Simulation summary

Within G0W0@ωB97X-D3(BJ)//ωB97X-D3(BJ), gaseous Pt(CO)3(SMe2) (name: tricarbonyl(dimethyl sulfide)platinum) (remark: not checked against measurements) is found to have a binding energy of occupied level 19, counted from the highest, with levels of like energy grouped of 25.8 eV and a binding energy of occupied level 20, counted from the highest, with levels of like energy grouped of 34.5 eV.